Simulation summary

- low-cristobalite SiO2(101) (single-silanol coverage: 4.9 nm⁻²), band of the bend of OH bonded to Si (the 2nd highest in wavenumber of 3 such; 2 modes per cell) at the reacting site after the step Si-O-H* + HfCl4 → Si-O-HfCl3* + HCl (earlier: SiCl4 binds at O-H and loses Cl as HCl, then H2O replaces the grafted group's Cl with OH, releasing HCl (three times)), lateral cell size 1.6 nm²: r2SCAN+rVV10 (remark: such values missed their lab check in r2SCAN+rVV10; the product may have lower forms) lowest harmonic frequency in the band 1012 cm-1, highest harmonic normal-mode frequency within the band 1039 cm-1, vibrational wavenumber (harmonic, probing field normal to the surface) 1020 cm-1, harmonic frequency ω as probed by a surface-parallel IR field 1029 cm-1
- β-Si3N4(0001) with 6.0 NH2 and 6.0 NH per nm², one impact of a neutral 50 eV Ar atom, incident along the normal, on a line that passes 1.55 Å from H 0.1 Å above the top and 0.40 Å from H 0.8 Å below the top, slab at 0 K, depths below the host's highest atom, negative above it: r2SCAN molecular dynamics (remark: one trajectory, not a mean) ΔPE at 211.9 fs 14.55 eV, ΔPE at 252.1 fs 9.70 eV
- beta-Ga2O3 (space group C2/m, monoclinic), F–vacancy defect pair (F_{O}–V_{Ga}), with the Ga site 4-coordinated by O (⟨d⟩ = 1.84 Å) and the O site 3-coordinated by Ga (⟨d⟩ = 1.91 Å), net spin moment 1 μ_B at q = -1, 0 μ_B at q = -2, q = -1 metastable: HISS + one-dimensional multiphonon theory with HSE06 coupling (remark: such values missed their lab check badly, and real capture can be far faster) σ_n(T = 300 K) for direct multiphonon capture of an electron at a defect of charge -1 4.5e-22 cm²
- hydroxylated monoclinic HfO2(001) surface (7.6 bridging OH/nm²), F atom (in ClF2; bonded to Cl, and to Hf of the surface) of reacted ClF3 (split into ClF2 (on Hf and O) and F (on Hf)), at a coverage of 0.95/nm²: HSE06 ΔSCF on r2SCAN+rVV10 geometries (remark: its lab check passed, but had no case like this; other products may be lower) BE(F 1s) relative to E_vac of the surface prior to adsorption (single-line experimental calibration) 690.09 eV
- clean (1-102) facet of α-phase Al2O3, ordered monolayer of the alcohol C10H5F17O (R-OH → RO* + H*, R = 1H,1H,2H,2H-perfluorodecyl, H* on a surface anion), 1-molecule cell, 2.05 molecules/nm²: BEEF-vdW on rev-vdW-DF2 geometries (remark: not checked against measurements) grafting energy per molecule from the vapour onto the ungrafted surface (favourable when negative) -2.32 eV
- a-InGaZnO (In:Ga:Zn = 1:4:1), O atom (bonded to 1 In and 2 Ga at 1.81 to 2.07 Å), defect-free, melt-quenched sample 5: r²SCAN (remark: such values missed their lab check; a learned potential made the glass) nuclear quadrupole coupling constant C_Q of ¹⁷O 4.75 MHz, quadrupolar asymmetry parameter η_Q 0.40
- vapor-phase exchange reaction [Ta(N(CH3)2)5] + BH3 → [TaH(N(CH3)2)4] + BH2N(CH3)2: ωB97M-V//ωB97X-D3(BJ) ratio of the Eckart tunneling-corrected to the uncorrected rate constant for the highest TS at 100 °C 1, ratio of the Eckart tunneling-corrected to the uncorrected rate constant for the highest TS at 200 °C 1, ratio of the Eckart tunneling-corrected to the uncorrected rate constant for the highest TS at 300 °C 1, ratio of the Eckart tunneling-corrected to the uncorrected rate constant for the highest TS at 400 °C 1
- amorphous In-Zn-O with In:Zn = 1:5, Zn atom (bonded to 4 O; 3.67 Å from the defect) at interstitial H (charge -1; as H on metal; nearest metals Zn at 1.7 Å, Zn at 1.7 Å, Zn at 2.6 Å, In at 2.6 Å and In at 3.3 Å): r²SCAN (remark: not checked against measurements; a learned potential made the glass; usually not the lowest form at this charge; without the cell's charged background, about 0.2 eV higher per unit of positive charge; with the core hole its sign may differ) Zn 1s XPS binding energy shift (initial-state approximation) referenced to the mean of all Zn sites in the defect-free film -0.23 eV, defect-induced initial-state shift in the Zn 1s binding energy of the same atom 0.06 eV
- hydroxylated monoclinic ZrO2(-111) surface (4.5 bridging OH/nm²), N atom (in C4H13N2Si; bonded to 2 C and Si) of the adsorbed product of the step O-H* + SiH(NMe2)3 → O-SiH(NMe2)2* + HNMe2, at a coverage of 0.75/nm²: r2SCAN ΔSCF on r2SCAN+rVV10 geometries (remark: not checked against measurements; the product may have lower forms) ΔE_B(N 1s) relative to gas-phase 3DMAS (N bound to 2 C and Si) -0.18 eV, N 1s BE shift (initial-state only, vs. N bound to 2 C and Si in (Me2N)3SiH gas) 0.72 eV, final-state effect in the N 1s core-level binding energy shift with respect to N coordinated to 2 C and Si in gas-phase 3DMAS -0.90 eV
- N2H4 on Ru(10-15) + 2.4 Me-amd/nm² precoverage, 1.69 nm² cell, Me-amd: N,N'-dimethylacetamidinate: rev-vdW-DF2 net Bader charge of the adsorbate 0.18 e, adsorption-induced work function change -0.24 eV, highest harmonic vibrational frequency of the adsorbate 3363 cm-1
- interstitial C near the interface of SiO2 on Si3N4, 1.3 Å into the amorphous SiO2 from interface 2, bonded to 1 N + 1 O + 1 Si at charge +2, bonded to 1 O + 2 Si at charge -2, Fermi level at the VBM of amorphous Si3N4, against graphite: r²SCAN (remark: one site in one model; its depth differs with its charge; not checked against measurements) E^f (q = +2) 4.03 eV, E^f (q = +1) 3.90 eV
- amorphous In-Zn-O with In:Zn = 5:1, O atom (bonded to 1 In and 3 Zn; 3.85 Å from the defect) at interstitial H (charge +1; as a hydroxyl; nearest metals Zn at 2.4 Å, In at 2.6 Å, Zn at 2.7 Å, In at 2.7 Å and In at 2.8 Å): LAK on r2SCAN geometries (remark: such values missed their lab check; a learned potential made the glass; the sign means little, as η is near 1) nuclear quadrupole coupling constant C_Q of ¹⁷O -2.72 MHz
- Nb2O5 in non-crystalline form, one H2O molecule, at one cell's bottleneck, in a ring of 8 Nb and 8 O atoms, centred 2.13 Å from the nearest atom of the undisturbed glass, closest contact H to O 1.68 Å: rev-vdW-DF2 on r2SCAN+rVV10 geometries (remark: not checked against measurements; a learned potential made the glass; for the intact gas, which may also react with the glass; the energy may include a settling of the glass; a lower path may be missing) E_TS − E_gas for permeation (TS: highest point of the easiest path through the glass, gas: free-gas reference state) 0.21 eV, diffusion barrier (highest point on the lowest-barrier path through the glass, relative to the lowest-energy site) 1.51 eV
- reaction Rh(cod)(Cp)* → Rh(Cp)* + cod* on Rh(211) precovered with 11.2 H per nm², 1.78 nm² cell, cod: 1,5-cyclooctadiene: harmonic transition-state theory on optB88-vdW//rev-vdW-DF2 (remark: the same calculation in rev-vdW-DF2 missed its lab check on clean surfaces' barriers; DFT didn't follow the whole path; may be too fast, as any rise to the separated fragments isn't counted) log10 γ (reaction probability per gas-phase collision with the surface, no blocking by the layer, 300 °C) -0.6
- parallel bilayer of CdI2-type ZnBr2 on SnS2 in AbC AbC stacking, stacking listed bottom to top, anions in uppercase, layers strained to a common in-plane lattice constant: HSE06-D3(BJ) on r2SCAN+rVV10 geometries (remark: not checked against measurements) out-of-plane potential difference (top minus bottom, in vacuum) 80.9 mV
- the gas-phase oxidative addition RhH(CO)3 + HBr → RhH2Br(CO)3: transition-state theory with Eckart tunneling on r2SCAN-D4//ωB97X-D3(BJ) (remark: the same calculation in ωB97M-V missed its lab check on rates; may be far slower at low pressure) log10 k at 100 °C (high-pressure limit, k in cm³ molecule⁻¹ s⁻¹) -13.3, log10 k at 200 °C (high-pressure limit, k in cm³ molecule⁻¹ s⁻¹) -13.3, log10 k at 300 °C (high-pressure limit, k in cm³ molecule⁻¹ s⁻¹) -13.2, log10 k at 400 °C (high-pressure limit, k in cm³ molecule⁻¹ s⁻¹) -13.2